Compound & Space group & Theory & ρλ figure of merit for basal-plane transport [10⁻¹⁶ Ω m²] & ρ × λ parallel to the c axis [10⁻¹⁶ Ω m²] & Isotropic Poisson ratio (VRH) & Polycrystalline P-wave velocity [km s⁻¹] & Transverse acoustic velocity v$_{T}$ in polycrystalline form [km s⁻¹] & θ$_{D}$ from elastic constants [K] \\
\hline
Ir$_{2}$SrSi$_{2}$ & I4/mmm, tetragonal & GGA-PBEsol & 23.40 & 14.64 & 0.202 & 4.986 & 3.046 & 386.4 \\